r2SCAN meta-GGA predicts that interstitial B in ZrTiN [Pmmn] has a binding energy of one added B atom of 1.10 eV, a volume that one added B atom takes up of 5.7 Å³ and a change of the cell's net moment with one B atom added of 0.00 μB.
derived from HSE06, and from the study of doping limits (r²SCAN+rVV10, against HSE06's band edges) gives tetragonal HgBeTe2 [I-42d] a span between the two doping limits of 1.66 eV.
r2SCAN meta-GGA predicts that the (20-1) surface of Zr2CuGa3 [Cm] has a surface energy of 1.6 J/m2.
r2SCAN meta-GGA predicts that CaFe2I8 [P-3m1] has a net moment of 0.0 μB/atom.
r2SCAN meta-GGA predicts that tetragonal Nb5GaSn2(001) surface [I4/mcm] has a work function of 3.9 eV.
RPBE predicts that monoclinic Ir3Zn8 [C2/m] has an adsorption energy of OH by RPBE of -0.37 eV, an adsorption energy of Cl by RPBE of -1.05 eV and an adsorption energy of Cl less that of OH by RPBE of -0.687 eV.
HSE06, as a correction to r²SCAN+rVV10 gives scheelite HfGeO4(001) surface an ionisation energy by HSE06 of 8.85 eV and an electron affinity by HSE06 at the most stable face of 2.60 eV.
r2SCAN meta-GGA gives monoclinic Sr4Nb5O15 [C2/m] a shear modulus of 103 GPa and a Young's modulus of 262 GPa.